Calculations on BaSr4Au2 in #11 with r2SCAN yield an average Ba Bader charge of 0.77 e, an average Sr Bader charge of 0.95 e and an average Au Bader charge of -2.29 e.
With r2SCAN, we obtain for HfCo3Al2 in #164 a plasma energy ħω_p of 3.06 eV, a root-mean-square Fermi velocity of 4.20 ×10⁵ m/s, a bulk resistivity × electron mean free path of 23.7 ×10⁻¹⁶ Ω m², a plasma frequency along the direction where it is lowest of 2.85 eV, an ω_p,max of 3.16 eV and a resistivity–mean free path product along the best axis of 22.7 ×10⁻¹⁶ Ω m².
With r2SCAN, we obtain for Ba4Au3 in C2/m an E_f of -0.7 eV per atom.
With r2SCAN, we obtain for La2Ir4InGe3 in #115 an average volume per atom of 19 Å3/atom.
Calculations on BaTiIr in P4/nmm with r2SCAN yield an occupation n_5p per Ba atom of 6.0, a normalized first moment of the occupied Ba 5p projected density of states about E_F of -14.17 eV, an occupation n_3d per Ti atom of 2.9, a normalized first moment of the occupied Ti 3d projected density of states about E_F of -2.53 eV, an occupation n_5d per Ir atom of 8.2 and a normalized first moment of the occupied Ir 5d projected density of states about E_F of -3.12 eV.
With r2SCAN, we obtain for Sr2Rh4GaSb3 in #115 an average Sr Bader charge of 1.40 e, an average Rh Bader charge of -0.80 e, an average Ga Bader charge of 0.30 e and an average Sb Bader charge of 0.03 e.
Calculations on TiNbZnSn in #47 with r2SCAN yield an occupation n_3d per Ti atom of 3.0, a normalized first moment of the occupied Ti 3d projected density of states about E_F of -1.60 eV, an occupation n_4d per Nb atom of 4.7, a normalized first moment of the occupied Nb 4d projected density of states about E_F of -2.02 eV, an occupation n_3d per Zn atom of 9.9 and a normalized first moment of the occupied Zn 3d projected density of states about E_F of -7.61 eV.
With r2SCAN+rVV10, we obtain for La8P3OS4 in R-3m a minimum lanthanum–oxygen bond distance d_min of 2.80 Å, a minimum lanthanum–phosphorus bond distance d_min of 2.91 Å and a minimum lanthanum–sulfur bond distance d_min of 2.94 Å.
With r2SCAN, we obtain for La2RhZn3Ga4 in #115 (remark: metallic, and in good metals electrons carry most of the heat) a ratio of bulk modulus to shear modulus of 2.36, a longitudinal sound velocity v_L of 4.32 km s⁻¹, a shear wave velocity of 2.25 km s⁻¹, an average sound velocity of 2.52 km s⁻¹, a Debye temperature T_D of 279 K and a lower limit of lattice thermal conductivity of 0.68 W/(m·K).
With r2SCAN, we obtain for Ta3Ir4Al in #123 an optical reflectivity R at 450 nm of 52 %, an optical reflectivity R at 550 nm of 50 %, an optical reflectivity R at 633 nm of 45 % and an optical reflectivity R at 650 nm of 43 %.
Calculations on Mg3Pt2Sn in #26 with r2SCAN yield a bare intraband plasma frequency ħω_p of 4.78 eV, a minimum Drude plasma frequency over polarization directions of 4.02 eV, a lowest volume plasmon energy E_p of 15.24 eV, a −Re(ε)/Im(ε) at a wavelength of 633 nm of 1.0, a solar-weighted absorptance of an optically thick sample of 29 % and a luminous transmittance of a 10 nm thick film of 28 %.
Calculations on NaLi2PuBr6 in #146 with r2SCAN+rVV10 shifted to the HSE06 gap yield a refractive index for 589 nm light polarised normal to the c axis of 1.78 and a refractive index along the c axis at 589 nm of 1.77.
With r2SCAN+rVV10 shifted to the HSE06 gap, we obtain for TlYOSe in #129 a refractive index for 589 nm light polarised normal to the c axis of 3.76 and a refractive index along the c axis at 589 nm of 3.25.
Calculations on CuAu2F8 in #2 with r2SCAN+rVV10 yield an elastic shear modulus of 15.2 GPa, an elastic modulus of 40.5 GPa, a Poisson coefficient of 0.34, a theoretical density of 6.97 g/cm3, a bulk modulus of 36.7 GPa and an A_U of 4.9.
With HSE06, we obtain for CsMn2SnBr8 in #147 a highest Mn on-site moment magnitude within atom-centered spheres of 4.35 μB and a highest Sn on-site moment magnitude within atom-centered spheres of 0.21 μB.
Calculations on K2LiNbO4 in #14 with r2SCAN yield a non-SOC r2SCAN band gap of 4.99 eV.
With HSE06, we obtain for CuMn3Cl8 in #12 a calculated E_g^dir of 1.80 eV.
With r2SCAN+rVV10, we obtain for Ba2IrCuN in P4/mmm an average Ba Bader charge of 1.22 e, an average Ir Bader charge of -0.34 e, an average Cu Bader charge of -0.82 e and an average N Bader charge of -1.29 e.
Calculations on NbFe4Pt in #216 with r2SCAN yield a shortest Fe–Fe distance of 2.39 Å, a minimum iron–platinum bond distance d_min of 2.82 Å and a minimum niobium–iron bond distance d_min of 2.82 Å.
With r2SCAN, we obtain for CuCrTiS4 in #46 an absolute value of the nuclear quadrupole coupling constant of chromium of 4.14 MHz, a highest nuclear quadrupole resonance frequency of chromium of 2.30 MHz, a V_zz(Ti) of 1.12 ×10²¹ V/m², an asymmetry parameter η of the Ti EFG tensor of 0.26, an absolute value of the nuclear quadrupole coupling constant of titanium of 6.69 MHz and a highest nuclear quadrupole resonance frequency of titanium of 1.42 MHz.
With r2SCAN, we obtain for IrAuZn2 in #139 a lightness (L*) of 80, a CIE a* of 0.00, a yellowness (b*) of 7 and a colour coordinate C* (CIELAB) of 7.
Calculations on ScHfTa2C4 in #10 with r2SCAN yield an optical reflectivity R at 450 nm of 41 %, an optical reflectivity R at 550 nm of 40 %, an optical reflectivity R at 633 nm of 36 % and an optical reflectivity R at 650 nm of 35 %.
Calculations on Sr2AuSn3 in #8 with r2SCAN yield a minimum gold–tin bond distance d_min of 2.81 Å, a minimum strontium–gold bond distance d_min of 3.37 Å and a minimum strontium–tin bond distance d_min of 3.41 Å.
With r2SCAN, we obtain for MgSiO3 post-perovskite an energy spacing of the two uppermost valence bands of 0.00 eV.